{"formula": "rock-salt ZrC", "sg": "Fm-3m", "xc": "r2SCAN+rVV10", "total magnetic moment per atom [μB/atom]": 0.0}
{"formula": "W₂MoReC₄", "sg": "Pmm2", "xc": "r2SCAN", "total magnetic moment per atom [μB/atom]": 0.0}
{"formula": "Na4MoO5", "sg": "P-1", "xc": "r2SCAN", "total magnetic moment per atom [μB/atom]": 0.0}
{"formula": "NbSBr", "sg": "Imm2", "xc": "r2SCAN", "total magnetic moment per atom [μB/atom]": 0.0}
{"formula": "CaHPO₄", "sg": "C2", "xc": "PBEsol", "total magnetic moment per atom [μB/atom]": 0.0}
{"formula": "CsMoO₂(PO₄)", "sg": "Fddd", "xc": "r2SCAN", "total magnetic moment per atom [μB/atom]": 0.0}
{"formula": "LiMgPtSb", "sg": "F4̄3m", "xc": "r2SCAN+rVV10", "total magnetic moment per atom [μB/atom]": 0.0}
{"formula": "spinel MgSc₂Se₄", "sg": "Fd3̄m", "xc": "r2SCAN", "total magnetic moment per atom [μB/atom]": 0.0}
{"formula": "delafossite CuScO2", "sg": "R-3m", "xc": "HSE06", "total magnetic moment per atom [μB/atom]": 0.0}
{"formula": "Ni4Al3Si5", "sg": "R3m", "xc": "r2SCAN", "total magnetic moment per atom [μB/atom]": 0.0}
{"formula": "SrGeTeO₆", "sg": "P312", "xc": "r2SCAN+rVV10", "total magnetic moment per atom [μB/atom]": 0.0}
{"formula": "InTaN₂", "sg": "P6̄m2", "xc": "r2SCAN", "total magnetic moment per atom [μB/atom]": 0.1}